DFT results

With HSE06 on r2SCAN+rVV10 geometries, we obtain for the polar AbA BcB configuration of parallel bilayer MoS2 (out-of-plane pressure of 2 GPa, stacking labeled bottom to top, anions in uppercase) (remark: not checked against measurements) an absolute Γ-point VBM position (referenced to the vacuum above) of -5.832 eV, a VBM weight on layer 1 from the bottom of 46 %, a VBM weight on layer 2 from the bottom of 54 %, an E_C(K) − E_vac,top of -4.317 eV, a layer-resolved CBM weight (layer 1, numbered bottom to top) of 100 % and a layer-resolved CBM weight (layer 2, numbered bottom to top) of 0.00 %.
Calculations on the polar AbA BcB configuration of parallel bilayer WSe2 (biaxial strain ε = +2%, site order: bottom to top, uppercase = anion) with r2SCAN+rVV10 (remark: not checked against measurements) yield an absolute Γ-point VBM position (referenced to the vacuum above) of -5.139 eV, a VBM weight on layer 1 from the bottom of 46 %, a VBM weight on layer 2 from the bottom of 54 %, an E_C(K) − E_vac,top of -4.046 eV, a layer-resolved CBM weight (layer 1, numbered bottom to top) of 100 % and a layer-resolved CBM weight (layer 2, numbered bottom to top) of 0.00 %.
Calculations on a 5-layer stack of WS2 in AbA CaC BcB CaC AcA stacking (site order: bottom to top, uppercase = anion) with HSE06 on r2SCAN+rVV10 geometries (remark: not checked against measurements) yield an absolute Γ-point VBM position (referenced to the vacuum above) of -5.537 eV, a VBM weight on layer 1 from the bottom of 9 %, a VBM weight on layer 2 from the bottom of 30 %, a VBM weight on layer 3 from the bottom of 33 %, a VBM weight on layer 4 from the bottom of 23 % and a VBM weight on layer 5 from the bottom of 5 %.
Calculations on an R-type BN homobilayer with Ab Bc stacking (biaxial strain ε = +4%, site order: bottom to top, uppercase = anion) with rev-vdW-DF2 with spin-orbit coupling (remark: not checked against measurements) yield an E_v(K) vs. top-surface vacuum level of -6.016 eV, a VBM weight on layer 1 from the bottom of 100 %, a VBM weight on layer 2 from the bottom of 0.00 %, an E_C(K) − E_vac,top of -1.812 eV, a layer-resolved CBM weight (layer 1, numbered bottom to top) of 0.00 % and a layer-resolved CBM weight (layer 2, numbered bottom to top) of 100 %.